DFT results

1. Ti4RuPd (P4/mmm), -2% (001) biaxial strain: HSE06 hybrid DFT (remark: without LO-TO splitting) ω_max(Γ) 353 cm-1
2. MgCd2Hg2Te5 (R3m), +2% (0001) biaxial strain: r2SCAN meta-GGA volume per atom 35.9 Å3/atom